Formula  Space group  Functional  Average distance between Cr and its 6 nearest neighbours [angstrom]
orthorhombic CrTiHf4C2N4  Amm2, No. 38  GGA-PBEsol  2.202